{"formula": "amorphous InGaZnO4", "case": "In atom (neighbours O at 2.11, 2.11, 2.13, 2.14 and 2.14 Å; nearest metal Ga at 2.98 Å; 2.37 Å from the defect) at an O vacancy (charge +1; the missing O was bonded to 3 In and 1 Zn; nearest metals In at 2.1 Å, In at 2.3 Å, In at 2.4 Å, Zn at 2.4 Å and Zn at 3.0 Å)", "xc": "r²SCAN", "remark": "a learned potential made the glass; it may ionize in a larger cell; this form is never the stable one in HSE06", "s-orbital spin population in the atom's PAW sphere [electrons]": 0.009, "on-site p spin magnetisation within the PAW radius [electrons]": 0.005, "d-orbital spin population in the atom's PAW sphere [electrons]": 0.004}
{"formula": "amorphous In-Ga-Zn oxide (In:Ga:Zn = 1:3:6)", "case": "Ga atom (bonded to 4 O; to 5 O without the defect; 2.24 Å from the defect) at an O vacancy holding one H (charge -1; as H on metal; the missing O was bonded to 2 Ga and 2 Zn; nearest metals Ga at 1.8 Å, Ga at 2.2 Å, Zn at 2.4 Å, Zn at 2.6 Å and Zn at 2.9 Å)", "xc": "LAK on r²SCAN geometries", "remark": "such values missed their lab check; a learned potential made the glass; metals trap two of the electrons, and in HSE06 such forms are almost never as stable as charge +1", "⁷¹Ga quadrupole coupling constant (C_Q) [MHz]": 11.7}
{"formula": "tetragonal perovskite PbTiO₃", "case": "Cu_Ti", "xc": "DD-RSH-CAM", "remark": "less sure for a partly filled d or f shell; this method missed its lab check", "(-1/-2) thermodynamic transition level above the valence band edge [eV]": 0.72, "(-1/-2) thermodynamic transition level below the conduction band edge [eV]": 3.16, "(-2/-3) thermodynamic transition level above the valence band edge [eV]": 3.35, "(-2/-3) thermodynamic transition level below the conduction band edge [eV]": 0.53}
{"formula": "layer of (100)-oriented o-Hf₀.₅Zr₀.₅O₂ with an amorphous SiO₂ underlayer", "case": "Si atom (bonded to 4 O at 1.59 to 1.63 Å; 2.9 Å from the defect's centre; 1.6 Å into the amorphous SiO2 from the interface) at an O vacancy (charge +2; 0.7 Å into the amorphous SiO2 from the interface) in a stack", "xc": "PBEsol ΔSCF on HSE06 geometries", "remark": "atoms' shifts narrowly missed their lab check; one small model of the interface; the alloy is an ordered stand-in; atoms move off their sites; the frozen core made Si's shifts 12% too large in test molecules", "ΔEB(Si 2p) relative to the same atom in the defect-free system [eV]": 0.69, "initial-state Si 2p binding energy shift relative to the same atom in the defect-free structure [eV]": 0.54, "screening part of the defect-induced Si 2p core-level shift (same atom, with vs. without the defect) [eV]": 0.15}
{"formula": "elementary step SiHF* → SiH* + F* on the Si-terminated (011) surface of IrSi (axes b < a < c)", "xc": "r²SCAN+rVV10//rev-vdW-DF2", "remark": "not checked against measurements", "reaction energy with each species adsorbed separately [eV]": 0.02}
{"formula": "bare TiN(100) slab", "case": "(1-ethyl-1,4-cyclohexadiene)(ethylbenzene)ruthenium adsorbed on a full inhibitor layer of butanal (bound by butanal → C4H7O* + ½ H2; 5.6 per nm²), 1.78 nm² cell, gas at 10 Pa", "xc": "transition-state theory on optB88-vdW//r²SCAN+rVV10", "remark": "not checked against measurements; its electronic state is in doubt; with estimated vibrations", "log10 of the equilibrium fractional coverage of the molecular (non-dissociated) precursor state at 250 °C, ignoring its reactions": -7.8}
{"formula": "SrTiO₃ (amorphous)", "case": "reaction Sr-O + H2O → Sr-OH + H-O of one molecule with one Sr-O bond, lowest found in a search over such bonds", "xc": "PBE0-D3(BJ) on r²SCAN+rVV10 geometries", "remark": "barely checked against measurements; a learned potential made the glass; probably about 0.2 eV too low, to judge by coupled cluster on molecules; the search is unsure in glasses with a metal; the attacked bond doesn't fully break", "reaction barrier measured from the free molecule and the empty glass [eV]": -1.02}
{"formula": "HfO₂ (amorphous)", "case": "one H2 molecule, at one cell's bottleneck, in a ring of 5 Hf and 5 O atoms, centred 0.88 Å from the nearest atom of the undisturbed glass, closest contact H to O 1.74 Å", "xc": "r²SCAN on r²SCAN+rVV10 geometries", "remark": "not checked against measurements; a learned potential made the glass; bonds of the glass change; for the intact gas, which may also react with the glass", "permeation activation energy EP (maximum along the most favorable pathway through the glass, measured from the free gas) [eV]": 1.37, "migration energy Em (deepest site to the peak of the lowest-barrier path across the glass) [eV]": 1.04}
{"formula": "cubic rock salt Ga₀.₇₅Sc₀.₂₅N:O (O on 12.5% of anion sites) with compensating cation vacancies on 4.17% of cation sites", "case": "stress-free, one quasi-random Ga34Sc12N42O6 cell", "xc": "HSE06 on r²SCAN+rVV10 geometries", "remark": "not checked against measurements", "ΔE_VBM with respect to the wurtzite phase (aligned at anion sites) [eV]": 0.24, "E_CBM − E_CBM(wurtzite), aligned at the anions [eV]": -0.29}
{"formula": "[Co(H₂O)₆]²⁺(aq) + C₃H₄N₂(aq) ⇌ [Co(C₃H₄N₂)(H₂O)₅]²⁺(aq) + H₂O", "case": "ligand, in any protonation state: pyrazole", "xc": "PBE0-D3(BJ)/SMD//B3LYP-D4 with no outer waters", "remark": "the same calculation in ωB97M-V/SMD missed its lab check; the method's mean absolute error on like measurements is 8.8 log units", "common logarithm of the equilibrium binding constant at 25 °C": 3.1}
{"formula": "the gas-phase silylation SnCl4 + SiH4 → Sn(SiH3)Cl3 + HCl", "xc": "CCSD(T)//ωB97X-D3(BJ)", "remark": "not checked against measurements", "ΔrH(298 K) [kJ mol⁻¹]": 33.6}
{"formula": "Cu2O(100) with 5.6 bridging OH per nm² (a model of copper's native oxide)", "case": "tricarbonyl(trimethylenemethane)ruthenium adsorbed on a full inhibitor layer of aniline (bound by aniline + OH* → C6H6N* + H2O; 4.2 per nm²), less one molecule per cell,, 1.43 nm² cell", "xc": "transition-state theory on HSE06-D3(BJ)//r²SCAN+rVV10", "remark": "not checked against measurements; with estimated vibrations", "Arrhenius activation energy of molecular desorption at 250 °C [eV]": 0.56, "lg(k_des/s⁻¹), molecular desorption, T = 150 °C": 10.8, "lg(k_des/s⁻¹), molecular desorption, T = 250 °C": 12.2, "lg(k_des/s⁻¹), molecular desorption, T = 350 °C": 13.0}
{"formula": "Sn(NMe2)4 adsorbed on bare Ru(0001)", "case": "coverage 0.99 per nm², intact", "xc": "r²SCAN+rVV10", "remark": "partly dissociated, with a bond stretched by over 18%; at best metastable, as a reacted form is lower in r2SCAN+rVV10", "adsorption-induced deformation energy of the surface [eV]": 0.12, "adsorbate distortion energy [eV]": 2.87, "interaction energy between the deformed adsorbate and the deformed surface [eV]": -7.32, "ΔEc,nl on adsorption (nonlocal dispersion term) [eV]": -1.45}
{"formula": "wurtzite Al0.67Sc0.33N with Lu on 2.08% of the cation sites", "case": "stress-free, one quasi-random Al31Sc16LuN48 cell", "xc": "PBEsol", "remark": "the same calculation in r2SCAN+rVV10 missed its lab check", "ε∞ (E ⊥ c)": 5.47, "ion-clamped dielectric constant parallel to c": 5.77}
{"formula": "gas-phase reaction Al(hfac)Cl2 → AlCl2 + hfac", "case": "hfac: hexafluoroacetylacetonate", "xc": "rev-vdW-DF2//PBE0-D3(BJ)", "remark": "not checked against measurements", "ΔrH(298 K) [kJ mol⁻¹]": 546.5}
{"formula": "phosphorus at the coincidence-lattice interface of molybdenum (110) with the titanium-terminated (111) face of TiN", "case": "one solute atom per 0.98 nm², matched at 14:13 surface cells, rotated by 0.8°, TiN strained by 0.2% and -2.7%", "xc": "r²SCAN", "remark": "not checked against measurements; an idealized interface, with no sites tried inside the TiN", "E_seg at the most favorable segregation site, relative to a substitutional site in bulk Mo (negative if bound) [eV]": -0.90}